Computed values

initially clean Mo(110) surface with N at a coverage of 3.6 × 10¹⁴ cm⁻², recoil ejection of Mo from the surface, outward normal kick of 11.49 eV, Mo site with 10 Mo-Mo and 1 Mo-N bonds to the surface, 1.08 Å down from the uppermost atom, 0.84 nm² surface cell at 0 K, one trajectory | r2SCAN molecular dynamics | normal component of the Mo kinetic energy after 10.65 fs 10.25 eV | normal component of the Mo kinetic energy after 22.99 fs 8.60 eV | normal component of the Mo kinetic energy after 36.33 fs 7.44 eV | normal component of the Mo kinetic energy after 48.32 fs 6.30 eV | normal component of the Mo kinetic energy after 64.24 fs 4.87 eV | normal component of the Mo kinetic energy after 81.08 fs 3.50 eV